Calculated properties

Formula; Symmetry; System; Theory; Remark; Result
P1 Sc6 Se2 Te3; C2/m; neutral tellurium-on-selenium antisite defect, 36 atoms per supercell; SOGGA; -; electronic DOS in a window of about ±0.4 eV centered on the Fermi energy 0.473 states/eV per atom
beta1-Cu3Al; Fm-3m; -; DFT (LDA); -; electronic DOS in a window of about ±0.4 eV centered on the Fermi energy 0.268 states/eV per atom
(010)-oriented Ag1 Au1 K2 O4 surface; Amm2; 8.6 Å thin film; DFT (LDA); -; electron affinity χ 3.80 eV
Cd2 Li1 Pb5 Te8; P1; two dopants in close proximity; DFT-PBEsol; doubtful; pair binding energy (negative = bound) 0.145 eV
BaAu2Sn; P63/mmc; -; DFT (r2SCAN); -; heat of formation -0.62 eV/atom
Fe1 Ni1 Rh4 S8; F-43m; -; DFT-PBEsol; -; "mixing energy relative to FeRh2S4 and NiRh2S4 in the Fd-3m structure -8.967 meV per atom; electronic DOS in a window of about ±0.4 eV centered on the Fermi energy 0.572 states/eV per atom"
(001)-oriented P3 Ru1 surface; P-1; 10.9 Å thin film; HSEsol; -; calculated band gap 0.00 eV
(010)-oriented Nb2 Ta1 surface; Cmmm; 6.9 Å thin film; hybrid DFT (HSE06); doubtful: it includes the strain energy of another functional's geometry; surface energy per unit area 2.49 J/m²
Au1 Br4 Cl2 Cs2 Cu1; I4/mmm; -; hybrid DFT (HSE06); -; heat of formation -1.13 eV/atom
(11-20)-oriented N1 Sc2 Y1 surface; R-3m; 8.1 Å thin film; DFT (LDA); -; E_vac − EF 2.44 eV
Cs4 O4 Ru1; -; (010)-oriented film, thickness ≈ 13 Å, indices referred to the ordered cell; DFT-PBEsol; -; magnetic moment 0.22 μB/atom
CdGeTeO6; P312; (11-20) surface, 5.1 Å film; HISS; -; electron affinity χ 5.50 eV